1. Mo(110) slab with a p(2×1) array of O adatoms in threefold-coordinated hollows (½ monolayer), surface Mo atom (bonded to H, O and 10 Mo; 1.1 Å below the adsorbate-free surface's top heavy atom) beside intact adsorbed GeH4, surface coverage 0.89 nm⁻²: PBEsol ΔSCF on r2SCAN+rVV10 geometries (remark: its lab check passed, but had no case like this; at best metastable, as a reacted form is lower) E_B(Mo 3d5/2) (E_F = 0, calibrated to one experimental line) 228.01 eV, Mo 3d5/2 CLS relative to the substrate component 0.11 eV